First-principles data

compound, symmetry, functional, result
Ca3GaAl3, C2/m, r2SCAN, ħω_p 2.77 eV; root mean square (RMS) electron velocity on the Fermi surface 3.77 ×10⁵ m/s; ρ_0 × λ 25.9 ×10⁻¹⁶ Ω m²; lowest plasma frequency ω_p 2.18 eV; largest principal plasma frequency 3.58 eV; ρ × λ (best axis) 16.5 ×10⁻¹⁶ Ω m²
ZnCdCs2Sb2, "Ibam, #72", r²SCAN+rVV10, ħω_p 1.44 eV; root mean square (RMS) electron velocity on the Fermi surface 4.33 ×10⁵ m/s; ρ_0 × λ 122 ×10⁻¹⁶ Ω m²; lowest plasma frequency ω_p 0.27 eV; largest principal plasma frequency 1.76 eV; ρ × λ (best axis) 80.6 ×10⁻¹⁶ Ω m²
Zn5Ti4Mg, "P4/mmm, #123", r2SCAN, ħω_p 4.19 eV; root mean square (RMS) electron velocity on the Fermi surface 5.28 ×10⁵ m/s; ρ_0 × λ 15.4 ×10⁻¹⁶ Ω m²; lowest plasma frequency ω_p 2.45 eV; largest principal plasma frequency 4.83 eV; ρ × λ (best axis) 11.6 ×10⁻¹⁶ Ω m²
Ca2NiGa, R3m, r²SCAN+rVV10, ħω_p 4.54 eV; root mean square (RMS) electron velocity on the Fermi surface 5.16 ×10⁵ m/s; ρ_0 × λ 13.4 ×10⁻¹⁶ Ω m²; lowest plasma frequency ω_p 4.19 eV; largest principal plasma frequency 4.70 eV; ρ × λ (best axis) 12.5 ×10⁻¹⁶ Ω m²
Au3Ag4Pt2, "P-1, #2", r2SCAN, ħω_p 6.42 eV; root mean square (RMS) electron velocity on the Fermi surface 9.41 ×10⁵ m/s; ρ_0 × λ 11.8 ×10⁻¹⁶ Ω m²; lowest plasma frequency ω_p 6.19 eV; largest principal plasma frequency 6.63 eV; ρ × λ (best axis) 10.7 ×10⁻¹⁶ Ω m²
Ir9CoTi2, "P4/mmm, #123", r2SCAN, ħω_p 4.28 eV; root mean square (RMS) electron velocity on the Fermi surface 3.70 ×10⁵ m/s; ρ_0 × λ 11.4 ×10⁻¹⁶ Ω m²; lowest plasma frequency ω_p 3.92 eV; largest principal plasma frequency 4.45 eV; ρ × λ (best axis) 11.0 ×10⁻¹⁶ Ω m²
AlNb6Te, "Pm-3, #200", r2SCAN, ħω_p 2.83 eV; root mean square (RMS) electron velocity on the Fermi surface 1.96 ×10⁵ m/s; ρ_0 × λ 14.0 ×10⁻¹⁶ Ω m²
Ni4La2SbP3, "P-4m2, #115", r2SCAN, ħω_p 3.32 eV; root mean square (RMS) electron velocity on the Fermi surface 4.15 ×10⁵ m/s; ρ_0 × λ 20.0 ×10⁻¹⁶ Ω m²; lowest plasma frequency ω_p 2.63 eV; largest principal plasma frequency 3.62 eV; ρ × λ (best axis) 16.2 ×10⁻¹⁶ Ω m²
La2Pd2AsP, P-6m2, r2SCAN, ħω_p 1.40 eV; root mean square (RMS) electron velocity on the Fermi surface 3.44 ×10⁵ m/s; ρ_0 × λ 98.3 ×10⁻¹⁶ Ω m²; lowest plasma frequency ω_p 0.70 eV; largest principal plasma frequency 1.65 eV; ρ × λ (best axis) 74.8 ×10⁻¹⁶ Ω m²
CrInTe2, "R-3m, #166", r²SCAN+rVV10, ħω_p 2.54 eV; root mean square (RMS) electron velocity on the Fermi surface 3.00 ×10⁵ m/s; ρ_0 × λ 33.2 ×10⁻¹⁶ Ω m²; lowest plasma frequency ω_p 1.59 eV; largest principal plasma frequency 2.90 eV; ρ × λ (best axis) 29.8 ×10⁻¹⁶ Ω m²
SnMg4, "Imma, #74", r2SCAN, ħω_p 5.48 eV; root mean square (RMS) electron velocity on the Fermi surface 8.64 ×10⁵ m/s; ρ_0 × λ 14.9 ×10⁻¹⁶ Ω m²; lowest plasma frequency ω_p 4.85 eV; largest principal plasma frequency 6.01 eV; ρ × λ (best axis) 12.6 ×10⁻¹⁶ Ω m²
Ti5ZnSb3, P63/mcm, r2SCAN, ħω_p 2.25 eV; root mean square (RMS) electron velocity on the Fermi surface 2.79 ×10⁵ m/s; ρ_0 × λ 28.8 ×10⁻¹⁶ Ω m²; lowest plasma frequency ω_p 2.22 eV; largest principal plasma frequency 2.26 eV; ρ × λ (best axis) 28.4 ×10⁻¹⁶ Ω m²
RuNi3B2, "C2/m, #12", r2SCAN, ħω_p 2.83 eV; root mean square (RMS) electron velocity on the Fermi surface 2.07 ×10⁵ m/s; ρ_0 × λ 13.7 ×10⁻¹⁶ Ω m²; lowest plasma frequency ω_p 2.20 eV; largest principal plasma frequency 3.36 eV; ρ × λ (best axis) 10.2 ×10⁻¹⁶ Ω m²
YGa4Al, Pmma, r2SCAN, ħω_p 5.40 eV; root mean square (RMS) electron velocity on the Fermi surface 8.13 ×10⁵ m/s; ρ_0 × λ 15.0 ×10⁻¹⁶ Ω m²; lowest plasma frequency ω_p 5.14 eV; largest principal plasma frequency 5.53 eV; ρ × λ (best axis) 14.1 ×10⁻¹⁶ Ω m²
AuHf3N, "Cmcm, #63", r2SCAN, ħω_p 3.46 eV; root mean square (RMS) electron velocity on the Fermi surface 3.76 ×10⁵ m/s; ρ_0 × λ 16.6 ×10⁻¹⁶ Ω m²; lowest plasma frequency ω_p 2.75 eV; largest principal plasma frequency 4.31 eV; ρ × λ (best axis) 11.9 ×10⁻¹⁶ Ω m²
Sr2Sc2Bi2As, I4/mmm, r²SCAN+rVV10, ħω_p 2.10 eV; root mean square (RMS) electron velocity on the Fermi surface 2.61 ×10⁵ m/s; ρ_0 × λ 33.6 ×10⁻¹⁶ Ω m²; lowest plasma frequency ω_p 0.96 eV; largest principal plasma frequency 2.49 eV; ρ × λ (best axis) 24.5 ×10⁻¹⁶ Ω m²
vanadium(IV) telluride (VTe2), "C2/m, #12", r²SCAN+rVV10, ħω_p 2.91 eV; root mean square (RMS) electron velocity on the Fermi surface 4.11 ×10⁵ m/s; ρ_0 × λ 29.2 ×10⁻¹⁶ Ω m²; lowest plasma frequency ω_p 2.21 eV; largest principal plasma frequency 3.42 eV; ρ × λ (best axis) 20.0 ×10⁻¹⁶ Ω m²
LaSi5, C2/m, r2SCAN, ħω_p 1.64 eV; root mean square (RMS) electron velocity on the Fermi surface 4.46 ×10⁵ m/s; ρ_0 × λ 88.7 ×10⁻¹⁶ Ω m²; lowest plasma frequency ω_p 1.23 eV; largest principal plasma frequency 1.91 eV; ρ × λ (best axis) 75.9 ×10⁻¹⁶ Ω m²
Cu17Ca2, "R-3m, #166", r2SCAN, ħω_p 5.17 eV; root mean square (RMS) electron velocity on the Fermi surface 6.71 ×10⁵ m/s; ρ_0 × λ 13.2 ×10⁻¹⁶ Ω m²; lowest plasma frequency ω_p 4.94 eV; largest principal plasma frequency 5.60 eV; ρ × λ (best axis) 12.0 ×10⁻¹⁶ Ω m²
Zn2Pt8Nb, "C2/m, #12", r2SCAN, ħω_p 3.06 eV; root mean square (RMS) electron velocity on the Fermi surface 2.77 ×10⁵ m/s; ρ_0 × λ 16.5 ×10⁻¹⁶ Ω m²; lowest plasma frequency ω_p 2.71 eV; largest principal plasma frequency 3.32 eV; ρ × λ (best axis) 14.2 ×10⁻¹⁶ Ω m²
Ca2Cu3ZnAs4, P-4m2, r2SCAN, ħω_p 4.63 eV; root mean square (RMS) electron velocity on the Fermi surface 10.9 ×10⁵ m/s; ρ_0 × λ 27.3 ×10⁻¹⁶ Ω m²; lowest plasma frequency ω_p 0.77 eV; largest principal plasma frequency 5.64 eV; ρ × λ (best axis) 18.8 ×10⁻¹⁶ Ω m²
AgPdNi, "P4/nmm, #129", r2SCAN, ħω_p 6.19 eV; root mean square (RMS) electron velocity on the Fermi surface 6.30 ×10⁵ m/s; ρ_0 × λ 9.56 ×10⁻¹⁶ Ω m²; lowest plasma frequency ω_p 5.86 eV; largest principal plasma frequency 6.34 eV; ρ × λ (best axis) 8.53 ×10⁻¹⁶ Ω m²
MnMoLaSi2, "I-4m2, #119", r2SCAN, ħω_p 1.67 eV; root mean square (RMS) electron velocity on the Fermi surface 1.98 ×10⁵ m/s; ρ_0 × λ 39.3 ×10⁻¹⁶ Ω m²; lowest plasma frequency ω_p 1.20 eV; largest principal plasma frequency 1.86 eV; ρ × λ (best axis) 33.1 ×10⁻¹⁶ Ω m²
In3RhBa3, "C2/m, #12", r2SCAN, ħω_p 2.52 eV; root mean square (RMS) electron velocity on the Fermi surface 3.89 ×10⁵ m/s; ρ_0 × λ 31.5 ×10⁻¹⁶ Ω m²; lowest plasma frequency ω_p 1.44 eV; largest principal plasma frequency 3.74 eV; ρ × λ (best axis) 15.0 ×10⁻¹⁶ Ω m²